Simulation summary

At the PBEsol level, In4Sb3P [#8] shows an isotropic shear modulus μ (Hill approximation) of 21.32 GPa, a modulus of elasticity (Hill average) of 55.48 GPa, a Poisson's ratio (Voigt–Reuss–Hill average) of 0.301, an empirically predicted hardness HV of 3.220 GPa, a polycrystalline longitudinal sound velocity of 3.682 km s⁻¹ and a vt (polycrystal) of 1.964 km s⁻¹.
At the MACE-MPA-0 (machine-learned potential) level, La2Cr4Si3GeC2 [I4mm] shows an isotropic shear modulus μ (Hill approximation) of 86.70 GPa, a modulus of elasticity (Hill average) of 214.4 GPa, a highest Γ-point phonon frequency of the simulation cell of 528.8 cm-1, a Poisson's ratio (Voigt–Reuss–Hill average) of 0.236, a polycrystalline longitudinal sound velocity of 6.362 km s⁻¹ and a vt (polycrystal) of 3.738 km s⁻¹.
At the PET-MAD-S 1.6 (machine-learned potential) level, Zn4CuRuLa2 [#38] shows an isotropic shear modulus μ (Hill approximation) of 22.81 GPa, a modulus of elasticity (Hill average) of 62.07 GPa, a Poisson's ratio (Voigt–Reuss–Hill average) of 0.360, a polycrystalline longitudinal sound velocity of 3.715 km s⁻¹, a vt (polycrystal) of 1.735 km s⁻¹ and a Debye temperature from elastic constants of 216.9 K.
At the AM05 level, InCuSO [#12] shows an isotropic shear modulus μ (Hill approximation) of 16.64 GPa, a modulus of elasticity (Hill average) of 46.88 GPa, a highest Γ-point phonon frequency of the simulation cell of 581.5 cm-1, a Poisson's ratio (Voigt–Reuss–Hill average) of 0.409, a polycrystalline longitudinal sound velocity of 4.507 km s⁻¹ and a vt (polycrystal) of 1.769 km s⁻¹.
At the PET-OMat-S (machine-learned potential) level, Cr8Nb3Ta [#115] shows an isotropic shear modulus μ (Hill approximation) of 63.87 GPa, a modulus of elasticity (Hill average) of 174.7 GPa, a highest Γ-point phonon frequency of the simulation cell of 394.0 cm-1, an alloy formation enthalpy from the Fd-3m parent compounds TaCr2 and NbCr2 of -0.729 meV atom⁻¹, a Poisson's ratio (Voigt–Reuss–Hill average) of 0.368 and a polycrystalline longitudinal sound velocity of 5.931 km s⁻¹.
At the MACE-MPA-0 (machine-learned potential) level, NiNbHfSi3 [#38] shows an isotropic shear modulus μ (Hill approximation) of 68.58 GPa, a modulus of elasticity (Hill average) of 177.9 GPa, a Poisson's ratio (Voigt–Reuss–Hill average) of 0.297, a polycrystalline longitudinal sound velocity of 5.641 km s⁻¹, a vt (polycrystal) of 3.032 km s⁻¹ and a Debye temperature from elastic constants of 405.4 K.
At the PET-OMat-S (machine-learned potential) level, RbAlSe2 [R-3m] shows an isotropic shear modulus μ (Hill approximation) of 22.53 GPa, a modulus of elasticity (Hill average) of 57.06 GPa, a single-crystal elastic constant C11 of 70.47 GPa, a single-crystal elastic constant C12 of 29.98 GPa, a single-crystal elastic constant C13 of 20.47 GPa and a single-crystal elastic constant C33 of 83.76 GPa.
According to PET-OMAD-S (machine-learned potential), Ag2Zn4La [#139] has an isotropic shear modulus μ (Hill approximation) of 29.24 GPa, a modulus of elasticity (Hill average) of 78.52 GPa, a single-crystal elastic constant C11 of 141.2 GPa, a single-crystal elastic constant C12 of 58.95 GPa, a single-crystal elastic constant C13 of 44.87 GPa and a single-crystal elastic constant C33 of 170.4 GPa.
At the PBEsol level, PtBaF6 [#166] shows an isotropic shear modulus μ (Hill approximation) of 22.50 GPa, a modulus of elasticity (Hill average) of 59.25 GPa, a single-crystal elastic constant C11 of 77.54 GPa, a single-crystal elastic constant C12 of 38.54 GPa and a single-crystal elastic constant C13 of 35.09 GPa.
At the SevenNet-l3i5 (machine-learned potential) level, SnPtO4 [I41md] shows an isotropic shear modulus μ (Hill approximation) of 64.59 GPa, a modulus of elasticity (Hill average) of 175.2 GPa, a single-crystal elastic constant C11 of 387.7 GPa, a single-crystal elastic constant C12 of 30.21 GPa, a single-crystal elastic constant C13 of 157.6 GPa and a single-crystal elastic constant C33 of 383.9 GPa.
At the PBEsol level, BaSrGa2Al2 [P4mm] shows an isotropic shear modulus μ (Hill approximation) of 26.41 GPa, a modulus of elasticity (Hill average) of 63.39 GPa, a single-crystal elastic constant C11 of 79.61 GPa, a single-crystal elastic constant C12 of 15.29 GPa, a single-crystal elastic constant C13 of 22.98 GPa and a single-crystal elastic constant C33 of 44.03 GPa.
At the PBEsol level, Na2CaSnSTe3 [Cm] shows an isotropic shear modulus μ (Hill approximation) of 3.59 GPa, a modulus of elasticity (Hill average) of 9.91 GPa, a Poisson's ratio (Voigt–Reuss–Hill average) of 0.381, a polycrystalline longitudinal sound velocity of 2.290 km s⁻¹ and a vt (polycrystal) of 1.005 km s⁻¹.
At the PBEsol level, AgZnCl3 [#162] shows an isotropic shear modulus μ (Hill approximation) of 5.85 GPa, a modulus of elasticity (Hill average) of 16.36 GPa, a single-crystal elastic constant C11 of 69.54 GPa, a single-crystal elastic constant C12 of 41.14 GPa and a single-crystal elastic constant C13 of 10.81 GPa.
At the PET-MAD-S 1.6 (machine-learned potential) level, GaSc4N5 [#166] shows an isotropic shear modulus μ (Hill approximation) of 137.3 GPa, a modulus of elasticity (Hill average) of 338.8 GPa, a single-crystal elastic constant C11 of 427.4 GPa, a single-crystal elastic constant C12 of 123.1 GPa, a single-crystal elastic constant C13 of 94.63 GPa and a single-crystal elastic constant C33 of 431.6 GPa.
According to PET-OMat-S (machine-learned potential), PdNiGa2 [P4/mmm] has an isotropic shear modulus μ (Hill approximation) of 34.39 GPa, a modulus of elasticity (Hill average) of 95.15 GPa, a single-crystal elastic constant C11 of 159.8 GPa, a single-crystal elastic constant C12 of 121.5 GPa, a single-crystal elastic constant C13 of 125.9 GPa and a single-crystal elastic constant C33 of 158.0 GPa.
At the PET-MAD-S 1.6 (machine-learned potential) level, Au3BaSi [#107] shows an isotropic shear modulus μ (Hill approximation) of 23.88 GPa, a modulus of elasticity (Hill average) of 64.80 GPa, a single-crystal elastic constant C11 of 122.0 GPa, a single-crystal elastic constant C12 of 38.19 GPa, a single-crystal elastic constant C13 of 62.06 GPa and a single-crystal elastic constant C33 of 111.6 GPa.
According to GAM, Ti2BaKO6 [#225] (remark: doubtful) has an isotropic shear modulus μ (Hill approximation) of 87.90 GPa, a modulus of elasticity (Hill average) of 219.5 GPa, a single-crystal elastic constant C11 of 257.7 GPa, a single-crystal elastic constant C12 of 89.17 GPa, a single-crystal elastic constant C44 of 90.41 GPa and a Poisson's ratio (Voigt–Reuss–Hill average) of 0.248.
At the SevenNet-l3i5 (machine-learned potential) level, RuY2LiO6 [#14] (remark: not the ground state) shows an isotropic shear modulus μ (Hill approximation) of 51.56 GPa, a modulus of elasticity (Hill average) of 134.8 GPa, a Poisson's ratio (Voigt–Reuss–Hill average) of 0.307, a polycrystalline longitudinal sound velocity of 5.840 km s⁻¹, a vt (polycrystal) of 3.082 km s⁻¹ and a Debye temperature from elastic constants of 452.1 K.
According to PET-OMat-S (machine-learned potential), ZnHg2MgSeTe3 [#8] has an isotropic shear modulus μ (Hill approximation) of 15.17 GPa, a modulus of elasticity (Hill average) of 40.00 GPa, a highest Γ-point phonon frequency of the simulation cell of 277.4 cm-1, an alloy formation enthalpy from the Cm parent compounds Mg3ZnSeTe3 and Hg3ZnSeTe3 of 0.295 meV atom⁻¹, a Poisson's ratio (Voigt–Reuss–Hill average) of 0.319 and a polycrystalline longitudinal sound velocity of 3.066 km s⁻¹.
At the PBEsol level, ilmenite-type MgGeO3 shows an isotropic shear modulus μ (Hill approximation) of 99.78 GPa, a modulus of elasticity (Hill average) of 252.2 GPa, a single-crystal elastic constant C11 of 357.1 GPa, a single-crystal elastic constant C12 of 138.1 GPa, a single-crystal elastic constant C13 of 84.39 GPa and a single-crystal elastic constant C33 of 291.7 GPa.
At the PBEsol level, Hg2Cd2MgSe5 [#160] shows an isotropic shear modulus μ (Hill approximation) of 14.62 GPa, a modulus of elasticity (Hill average) of 40.01 GPa, a single-crystal elastic constant C11 of 75.92 GPa, a single-crystal elastic constant C12 of 41.57 GPa, a single-crystal elastic constant C13 of 35.61 GPa and a single-crystal elastic constant C33 of 77.36 GPa.
According to MACE-MPA-0 (machine-learned potential), Au2Rb5CsBr4 [#12] has an isotropic shear modulus μ (Hill approximation) of 6.31 GPa, a modulus of elasticity (Hill average) of 16.10 GPa, a highest Γ-point phonon frequency of the simulation cell of 88.92 cm-1, an alloy formation enthalpy from the Immm parent compounds Rb3AuBr2 and Cs3AuBr2 of 1.489 meV atom⁻¹, a Poisson's ratio (Voigt–Reuss–Hill average) of 0.276 and a polycrystalline longitudinal sound velocity of 2.239 km s⁻¹.
According to MACE-MPA-0 (machine-learned potential), InNaLi2Cl6 [#146] has an isotropic shear modulus μ (Hill approximation) of 11.02 GPa, a modulus of elasticity (Hill average) of 28.27 GPa, a single-crystal elastic constant C11 of 39.03 GPa, a single-crystal elastic constant C12 of 15.17 GPa, a single-crystal elastic constant C13 of 11.61 GPa and a single-crystal elastic constant C33 of 40.56 GPa.
At the PET-OMAD-S (machine-learned potential) level, antiperovskite Sc3InN [Pm-3m] shows an isotropic shear modulus μ (Hill approximation) of 80.62 GPa, a modulus of elasticity (Hill average) of 193.7 GPa, a single-crystal elastic constant C11 of 215.3 GPa, a single-crystal elastic constant C12 of 54.42 GPa, a single-crystal elastic constant C44 of 80.75 GPa and a Poisson's ratio (Voigt–Reuss–Hill average) of 0.201.